Computed values

Q: What does r2SCAN+rVV10 give for Ti$_6$Ru$_5$As$_6$ in Amm2, no. 38?
A: The mass per unit volume is 7.95 g/cm^3, the energy above the convex hull of competing phases is 37 meV atom⁻¹, the cohesion energy is 5.59 eV/atom and the DOS at the Fermi level is 0.64 per eV per atom.

Q: What does DFT (PBE) give for YSc$_2$O$_4$ in Cmcm, no. 63?
A: The mass per unit volume is 4.78 g/cm^3, the energy above the convex hull of competing phases is 40 meV atom⁻¹, the cohesion energy is 6.91 eV/atom and the DOS at the Fermi level is 0.16 per eV per atom.

Q: What does DFT (r2SCAN) give for CaBe$_2$AsP in P3m1, no. 156?
A: The mass per unit volume is 3.24 g/cm^3, the energy above the convex hull of competing phases is 6 meV atom⁻¹ and the cohesion energy is 3.99 eV/atom.

Task: estimate the r2SCAN+rVV10 result for K$_3$NaS$_2$ in P4$_2$/mcm, no. 132.
Answer: mass per unit volume 1.85 g/cm^3 and cohesion energy 2.92 eV/atom

Q: What does rev-vdW-DF2 give for InTeI in P21/c?
A: The mass per unit volume is 5.25 g/cm^3 and the energy above the convex hull of competing phases is -27 meV atom⁻¹.
Experiment gives InTeI (P21/c) a density of 5.07 g/cm³ (monoclinic, experimental density, not X-ray).

Task: estimate the DFT (r2SCAN) result for monoclinic ZnB₂O₄ in P2₁/c.
Answer: mass per unit volume 4.24 g/cm^3 and cohesion energy 5.91 eV/atom
As measured, ZnB2O4 (phase not stated) has a density of 4.2 g/cm³ (single crystal).

Q: What does DFT (r2SCAN) give for Li3EuCu5 in R-3m?
A: The mass per unit volume is 5.79 g/cm^3, the energy above the convex hull of competing phases is 46 meV atom⁻¹, the cohesion energy is 2.96 eV/atom and the DOS at the Fermi level is 0.46 per eV per atom.

Q: What does r2SCAN+rVV10 give for SbClF$_2$ in Ama2, no. 40?
A: The mass per unit volume is 3.82 g/cm^3, the energy above the convex hull of competing phases is 31 meV atom⁻¹ and the cohesion energy is 3.48 eV/atom.